Simulation summary

- rhombohedral perovskite LaAlO₃, tin substitutional on aluminum, lowest-energy structure taken separately for each charge: DFT-HSE06 (remark: rough, as the host's stress is far from linear; not checked against measurements) CTL (+1/-1) referenced to the valence band edge, cell volume changed hydrostatically by -1.5% 5.406 eV, CTL (+1/-1) referenced to the valence band edge, cell volume changed hydrostatically by +1.5% 5.210 eV
- cubic Y₂O₃, antimony substitutional on yttrium, lowest-energy structure taken separately for each charge: DFT-HSE06 (remark: its two charges lie on unlike sites or axes; not checked against measurements) CTL (0/-2) referenced to the valence band edge, cell volume changed hydrostatically by -1.5% 4.582 eV, CTL (0/-2) referenced to the valence band edge, cell volume changed hydrostatically by +1.5% 4.415 eV, defect level (0/-2) above Ev with -2% biaxial strain in the (001) plane, in the energetically preferred orientation 4.566 eV, defect level (0/-2) above Ev with +2% biaxial strain in the (001) plane, in the energetically preferred orientation 4.309 eV, (0/-2) charge transition level above the VBM at -1% strain under uniaxial stress along [110], most favorable defect orientation 4.501 eV, (0/-2) charge transition level above the VBM at +1% strain under uniaxial stress along [110], most favorable defect orientation 4.460 eV
- InP, carbon-carbon pair (C_P–C_P), lowest-energy structure taken separately for each charge: DFT-HSE06 (remark: the pair may not be bound) CTL (+2/-2) referenced to the valence band edge, cell volume changed hydrostatically by -1.5% 0.731 eV, CTL (+2/-2) referenced to the valence band edge, cell volume changed hydrostatically by +1.5% 0.860 eV, defect level (+2/-2) above Ev with -2% biaxial strain in the (001) plane, in the energetically preferred orientation 0.652 eV, defect level (+2/-2) above Ev with +2% biaxial strain in the (001) plane, in the energetically preferred orientation 0.760 eV, (+2/-2) charge transition level above the VBM at -1% strain under uniaxial stress along [110], most favorable defect orientation 0.725 eV, (+2/-2) charge transition level above the VBM at +1% strain under uniaxial stress along [110], most favorable defect orientation 0.787 eV
- AlN, lithium-sulfur pair (Li_Al–S_N), lowest-energy structure taken separately for each charge: DFT-HSE06 (remark: its two charges lie on unlike sites or axes; not checked against measurements) CTL (+1/0) referenced to the valence band edge, cell volume changed hydrostatically by -1.5% 0.826 eV, CTL (+1/0) referenced to the valence band edge, cell volume changed hydrostatically by +1.5% 0.838 eV, defect level E(+1/0) − Ev, (001) biaxial strain of -2% 0.984 eV, defect level E(+1/0) − Ev, (001) biaxial strain of +2% 0.718 eV, (+1/0) charge transition level above the VBM at -1% strain under uniaxial stress along [100], most favorable defect orientation 0.870 eV, (+1/0) charge transition level above the VBM at +1% strain under uniaxial stress along [100], most favorable defect orientation 0.806 eV